First-principles data

wurtzite InSb [P63mc] was studied in r²SCAN, where its lowest zone-centre optic mode frequency (negative when imaginary) equals 31.56 cm^-1.